Simulation summary

## orthorhombic B2PbSe4 (space group Pmna)
DFT-HSE06 results
net magnetic moment: 0.00 μB per atom

## orthorhombic Al4As4CdSe(152) surface (space group Imm2)
DFT-r2SCAN results
surface energy: 0.73 J/m²

## trigonal BaCrO6Re (space group P312)
DFT-r2SCAN results
remark: without LO-TO splitting
highest zone-center phonon frequency: 802 cm⁻¹

## trigonal LuO4Y (space group P3m1)
HSE06, of the electrons alone, at long wavelengths results
birefringence: 0.046
refractive index: 1.874

## tetragonal La3N11Si6 (space group P4bm)
r²SCAN, of the electrons alone, at long wavelengths results
refractive index: 2.264
birefringence: 0.074

## orthorhombic magnesium silicon nitride, temperature: 300
DFT-HSE06 results
lattice thermal conductivity in its best direction at 300 K by the Boltzmann equation in HSE06: 61.08 W/(m K)
mean lattice thermal conductivity with one isotope of each element at 300 K by the Boltzmann equation in HSE06: 61.22 W/(m K)
share of the heat-carrying phonons' scattering that is by four-phonon collisions at 300 K by the Boltzmann equation in HSE06: 2.0 %
free path beyond which half of the heat is carried at 300 K by the Boltzmann equation in HSE06: 215.5 nm
lattice thermal conductivity along a at 300 K by the Boltzmann equation in HSE06: 53.64 W/(m K)
lattice thermal conductivity along b at 300 K by the Boltzmann equation in HSE06: 61.08 W/(m K)
experiment: thermal conductivity 21.9 W/(m K) (ceramic)

## rhombohedral Co4Hf3Zn (space group R-3m)
r²SCAN, with a core hole results
mean Co 2p3/2 binding energy with a core hole: 778.21 eV
range of the Co 2p3/2 binding energies over the sites: 0.24 eV

## orthorhombic LTON (LaTiO2N) (space group I2_12_12_1)
r²SCAN, of the electrons alone, at long wavelengths results
birefringence: 0.449
refractive index: 2.777

## monoclinic CdMg2Te3 (space group Cc)
r²SCAN+rVV10 results
density: 4.45 g/cm³
energy above competing phases: 2 meV/atom
cohesive energy: 2.92 eV/atom

## wurtzite aluminium nitride
r²SCANh results
static dielectric constant: 8.0
experiment: static permittivity 8.8 (at 10 GHz)

## monoclinic AsGeW (space group C2/m)
DFT-PBEsol results
highest zone-centre line's slope with pressure: 3.33 cm⁻¹ per GPa
highest zone-centre line's Grüneisen parameter: 1.83
highest Raman-active line's slope with pressure: 3.33 cm⁻¹ per GPa
least Grüneisen parameter of a zone-centre line above 50 cm⁻¹: 0.54
bulk modulus under hydrostatic pressure: 164 GPa
highest vibration at Γ, without the longitudinal shift: 299 cm⁻¹

## BiNiSe (space group P213)
HSE06, intrinsic part, bands filled at 300 K results
remark: without its moments
spin Hall conductivity in HSE06: 473 ħ/e S/cm
spin Hall conductivity in HSE06 with the spin along its own flow: 9 ħ/e S/cm